First-principles data

Formula & Case & Method & Remark & Integrated spin density summed over all C sites [electrons] & Integrated spin density summed over all N sites [electrons] & Integrated spin density summed over all Si sites [electrons] \\
\hline
4H-SiC & nitrogen–nitrogen complex (N$_{\mathrm{i}}$–N$_{\mathrm{i}}$), 4H phase, S = 1/2 center with net charge -1 e, local symmetry close to C1 & PBEsol on HSE06 geometries & this charge is never the stable one & 0.40 & 0.38 & 0.22 \\